DFT results

| crystal | symmetry | functional | remark | excess enthalpy over a mechanical mixture of F-43m ScPdSb and F-43m ScPtSb [meV atom⁻¹] |
|---|---|---|---|---|
| Sc2PdPtSb2 | P-4m2 | HSE06 hybrid DFT | doubtful: it includes the strain energy of another functional's geometry | 2.110 |